We ran B2GP-PLYP-D3(BJ)//ωB97X-D3(BJ) on the gas-phase dissociation BMe2F → BMe2 + F (remark: not checked against measurements) and found that its bond dissociation energy (BDE) at 0 K is 7.25 eV. When the gas-phase dissociation AlF2Br → AlFBr + F is calculated with r²SCAN-D4//ωB97X-D3(BJ) (remark: not checked against measurements), the bond dissociation energy (BDE) at 0 K is 6.44 eV. We ran PBE0-D3(BJ)//ωB97X-D3(BJ) on the reaction AlBr2I(g) → AlBr2(g) + I(g) (remark: not checked against measurements) and found that its bond dissociation energy (BDE) at 0 K is 3.33 eV. When the reaction SiCl2(OH)2(g) → SiCl(OH)2(g) + Cl(g) is calculated with CCSD(T)//ωB97X-D3(BJ) (remark: not checked against measurements), the bond dissociation energy (BDE) at 0 K is 4.94 eV. We ran ωB97M-V//ωB97X-D3(BJ) on the gas-phase dissociation RuO2(OH) → RuO2 + OH (remark: not checked against measurements) and found that its bond dissociation energy (BDE) at 0 K is 3.01 eV. We ran B2GP-PLYP-D3(BJ)//ωB97X-D3(BJ) on the gas-phase dissociation HNsBu2 → NsBu2 + H (parent molecule: di-sec-butylamine) (remark: not checked against measurements) and found that its bond dissociation energy (BDE) at 0 K is 3.83 eV. We ran B2GP-PLYP-D3(BJ)//ωB97X-D3(BJ) on the gas-phase dissociation ZnMe(SH) → ZnMe + SH (remark: not checked against measurements) and found that its bond dissociation energy (BDE) at 0 K is 3.65 eV. When the gas-phase dissociation GeMe(NH2)3 → Ge(NH2)3 + CH3 is calculated with B2GP-PLYP-D3(BJ)//ωB97X-D3(BJ) (remark: not checked against measurements), the bond dissociation energy (BDE) at 0 K is 3.30 eV. When the gas-phase dissociation GaMe2(NMe3) → GaMe(NMe3) + CH3 is calculated with ωB97M-V//ωB97X-D3(BJ) (remark: not checked against measurements), the bond dissociation energy (BDE) at 0 K is 1.64 eV. When the gas-phase dissociation MgEt(OH) → Mg(OH) + C2H5 is calculated with CCSD(T)//ωB97X-D3(BJ) (remark: not checked against measurements), the bond dissociation energy (BDE) at 0 K is 2.45 eV. We ran ωB97M-V//ωB97X-D3(BJ) on the reaction TaF3(OH)(g) → TaF2(OH)(g) + F(g) (remark: not checked against measurements) and found that its bond dissociation energy (BDE) at 0 K is 5.66 eV. When the gas-phase dissociation SiEt(OMe) → SiEt + OCH3 is calculated with ωB97M-V//ωB97X-D3(BJ) (remark: not checked against measurements), the bond dissociation energy (BDE) at 0 K is 4.71 eV. We ran CCSD(T)//ωB97X-D3(BJ) on the gas-phase dissociation Hf(OiPr) → Hf + OiPr (remark: not checked against measurements; an atom's spin-orbit lowering may be too small) and found that its bond dissociation energy (BDE) at 0 K is 5.44 eV. When the gas-phase dissociation SiHCl2Br → SiHCl2 + Br is calculated with r²SCAN-D4//ωB97X-D3(BJ) (remark: not checked against measurements), the bond dissociation energy (BDE) at 0 K is 3.89 eV. When the gas-phase dissociation Ir(C5Me5)(C2H4) → Ir(C2H4) + C5Me5 is calculated with B2GP-PLYP-D3(BJ)//ωB97X-D3(BJ) (remark: not checked against measurements), the bond dissociation energy (BDE) at 0 K is 4.40 eV. We ran B2GP-PLYP-D3(BJ)//ωB97X-D3(BJ) on the reaction SO2F(g) → SO2(g) + F(g) (remark: not checked against measurements) and found that its bond dissociation energy (BDE) at 0 K is 1.72 eV. We ran r²SCAN-D4//ωB97X-D3(BJ) on the gas-phase dissociation SiMe4 → SiMe3 + CH3 (remark: not checked against measurements) and found that its bond dissociation energy (BDE) at 0 K is 3.62 eV. When the loss of one Pt atom from Pt(O2CH) to give O2CH in the gas phase is calculated with ωB97M-V//ωB97X-D3(BJ) (remark: not checked against measurements; a ground state's spin is unsure), the bond dissociation energy (BDE) at 0 K is 3.12 eV. We ran PBE0-D3(BJ)//ωB97X-D3(BJ) on the gas-phase dissociation CuCl(vtms) → CuCl + SiMe3(vinyl) (vtms: vinyltrimethylsilane) (remark: not checked against measurements) and found that its bond dissociation energy (BDE) at 0 K is 1.88 eV. When the gas-phase dissociation IrClBr3 → IrClBr2 + Br is calculated with PBE0-D3(BJ)//ωB97X-D3(BJ) (remark: not checked against measurements; a ground state's spin is unsure), the bond dissociation energy (BDE) at 0 K is 1.85 eV. We ran CCSD(T)//ωB97X-D3(BJ) on the reaction InF2(g) → InF(g) + F(g) (remark: not checked against measurements) and found that its bond dissociation energy (BDE) at 0 K is 2.50 eV. We ran PBE0-D3(BJ)//ωB97X-D3(BJ) on the reaction GaH3(PH3)(g) → GaH2(PH3)(g) + H(g) (remark: not checked against measurements) and found that its bond dissociation energy (BDE) at 0 K is 3.27 eV. We ran r²SCAN-D4//ωB97X-D3(BJ) on the reaction HfCl(NH2)3(g) → Hf(NH2)3(g) + Cl(g) (remark: not checked against measurements) and found that its bond dissociation energy (BDE) at 0 K is 5.47 eV. When the gas-phase dissociation SiMe(NEt2) → Si(NEt2) + CH3 is calculated with B2GP-PLYP-D3(BJ)//ωB97X-D3(BJ) (remark: not checked against measurements), the bond dissociation energy (BDE) at 0 K is 2.99 eV. We ran r²SCAN-D4//ωB97X-D3(BJ) on the dissociation of gaseous PtCl(CO) into PtCl and CO (remark: not checked against measurements) and found that its bond dissociation energy (BDE) at 0 K is 3.11 eV. When the gas-phase dissociation RhMe(CO)3 → RhMe(CO)2 + CO is calculated with B2GP-PLYP-D3(BJ)//ωB97X-D3(BJ) (remark: not checked against measurements), the bond dissociation energy (BDE) at 0 K is 1.57 eV. When the gas-phase dissociation SiMeI → SiI + CH3 is calculated with PBE0-D3(BJ)//ωB97X-D3(BJ) (remark: not checked against measurements), the bond dissociation energy (BDE) at 0 K is 2.94 eV. We ran r²SCAN-D4//ωB97X-D3(BJ) on the gas-phase dissociation n-C3F7I → C2F5 + CF2I (parent molecule: heptafluoro-1-iodopropane) (remark: not checked against measurements) and found that its bond dissociation energy (BDE) at 0 K is 3.32 eV. When the gas-phase dissociation FeCpH(CO)2 → FeCpH(CO) + CO is calculated with ωB97M-V//ωB97X-D3(BJ) (remark: not checked against measurements), the bond dissociation energy (BDE) at 0 K is 1.48 eV. When the gas-phase dissociation SnMe3(SiMe3) → SnMe3 + SiMe3 is calculated with ωB97M-V//ωB97X-D3(BJ) (remark: not checked against measurements), the bond dissociation energy (BDE) at 0 K is 2.98 eV. When the reaction LaCl2(SH)(g) → LaCl(SH)(g) + Cl(g) is calculated with CCSD(T)//ωB97X-D3(BJ) (remark: not checked against measurements), the bond dissociation energy (BDE) at 0 K is 5.30 eV. When the gas-phase dissociation SnMe2(tBu) → SnMe2 + tBu is calculated with B2GP-PLYP-D3(BJ)//ωB97X-D3(BJ) (remark: not checked against measurements), the bond dissociation energy (BDE) at 0 K is 1.28 eV.